Calculated properties

compound; symmetry; case; method; remark; result
PtTe; No. 166; neutral O at an interstitial site (Oᵢ), 28 atoms per supercell; r2SCAN+rVV10; -; maximum host-atom displacement 0.330 Å
HfTi₄N₅; No. 87; -; DFT-PBEsol; -; average DOS within approximately ±0.2 eV of the Fermi level 0.421 states/eV per atom
Mo; Im-3m; Mg substituting for Mo, 1 in 32; PET-OMat-S (machine-learned potential); -; substitution energy 0.91 eV
G-phase MnAl₁₂; -; Ge-for-Al substitution (GeAl), substitution level 1/24; DFT (LDA); -; average DOS within approximately ±0.4 eV of the Fermi level 0.306 states/eV per atom
(010) Ni₂GeSi surface; No. 26; 5.7 Å thin film; DFT-PBE; -; "average nearest-neighbour interatomic distance 2.282 Å; film thickness t from the outermost nuclear positions 4.184 Å; minimum distance between any two atoms 2.239 Å"
BiTeI; No. 156; two-dimensional (2D) nanosheet, N = 2 layers; PBE+D4; doubtful; conduction band minimum below the vacuum level 3.84 eV
Ga2PAs; Cm; neutral P vacancy (site 1 of 2), 32-atom cell, from the pure elements; PBEsol+D3(BJ); doubtful: it includes the strain energy of another functional's geometry; energy of formation 3.38 eV
Bi2O2Se; I4/mmm; (101) surface, 3.7 Å film; DFT-PBE; doubtful: it includes the strain energy of another functional's geometry; surface energy γ 0.39 J m⁻²
(112̄0) GaAl₄Sb₅ surface; No. 160; 4.3 Å thin film; PBE+D3(BJ); -; conduction band minimum below the vacuum level 3.68 eV
Hf₂CN; No. 166; Zr-for-Hf substitution (ZrHf) (next to 3 C and 3 N), 25% Zr doping; DFT-PBEsol; -; average DOS within approximately ±0.4 eV of the Fermi level 0.241 states/eV per atom
W₂Se₃S; No. 8; two-dimensional (2D) nanosheet, N = 2 layers; vdW-DF; doubtful; IP 5.26 eV
Ta₃Mo₃N₄; No. 99; -; DFT-PBE; -; average DOS within approximately ±0.4 eV of the Fermi level 0.344 states/eV per atom